First-principles data

r²SCAN run on ScAl7N8 (space group Cm), B replacing Al, ordered compound, not a random alloy, Wyckoff site 4b, 4 × N at d_avg = 1.89 Å finished: Bader charge of the B atom in charge state 0 = 2.20 e, Bader charge of the B atom in charge state -1 = 1.83 e
r2SCAN+rVV10 run on romarchite (tin monoxide), B replacing O (remark: this charge state isn't settled) finished: Bader charge of the B atom in charge state +2 = 0.57 e, Bader charge of the B atom in charge state -1 = -0.93 e
r2SCAN+rVV10 run on 2H-tungsten disulfide, B at an interstitial site (remark: this charge state isn't settled) finished: Bader charge of the B atom in charge state -2 = 0.20 e
r²SCAN run on zinc selenide, B replacing Zn finished: Bader charge of the B atom in charge state +1 = 0.77 e
r²SCAN run on zinc-blende aluminum phosphide, B replacing Al finished: Bader charge of the B atom in charge state 0 = 0.54 e
r²SCAN run on zinc oxide, B replacing Zn finished: Bader charge of the B atom in charge state +1 = 2.41 e